* CaLaAuGa (F-43m): GGA-PBEsol DOS within ~0.2 eV of E$_{F}$ 0.640 states/eV per atom, avg. Fermi velocity v$_{F}$ 4.760 10⁵ m/s, G$_{Hill}$ 23.99 GPa, VRH Young's modulus 63.57 GPa, C$_{11}$ 80.61 GPa, C$_{12}$ 50.29 GPa